Computed values

Q: What does r2SCAN+rVV10 give for LiGdCuTe4 (P4/nmm, No. 129)?
A: The formation energy from the elements is -0.8 eV/atom.

Q: What does r²SCAN give for BaPt5As (P4/mmm, No. 123)?
A: The formation energy from the elements is -0.2 eV/atom.

Q: What does r²SCAN give for TiP4O12 (Pbcn, No. 60) (NSP calculation)?
A: The formation energy from the elements is -2.4 eV/atom.

Q: What does r²SCAN give for ordered Zr4.5Ti0.5In (P4/mmm, No. 123)?
A: The formation energy from the elements is -0.2 eV/atom.

Q: What does r²SCAN give for VAl (Cmmm, No. 65)?
A: The formation energy from the elements is -0.3 eV/atom.

Q: What does r²SCAN give for Li2Sm2Zn15 (R-3m, No. 166)?
A: The formation energy from the elements is -0.3 eV/atom.

Q: What does HSE06 give for Al3BC (P63/mmc)?
A: The formation energy from the elements is -0.2 eV/atom.

Task: estimate the r²SCAN result for Zr2AgCd (P4mm, No. 99).
Answer: formation energy from the elements -0.1 eV/atom

Q: What does r2SCAN+rVV10 give for BaCaTe2 (R-3m)?
A: The formation energy from the elements is -2.0 eV/atom.

Q: What does r2SCAN+rVV10 give for ordered Tl2Te0.5Se2.5 (P-1, No. 2)?
A: The formation energy from the elements is -0.3 eV/atom.

Q: What does PBEsol give for murdochite-type Ni6MnO8 (Fm-3m, No. 225)?
A: The formation energy from the elements is -0.9 eV/atom.

Measurements on VO2 (P42/mnm) find a formation enthalpy of -713 kJ/mol (tetragonal).
Q: What does r²SCAN give for rutile VO2 (P42/mnm, No. 136)?
A: The formation energy from the elements is -2.6 eV/atom.